Simulation summary

* BeGa2GeN4 in No. 31: DFT-HSE06 formation energy per atom -0.60 eV/atom
* K2NaLaTc2O10 in No. 115: r2SCANh formation energy per atom -2.00 eV/atom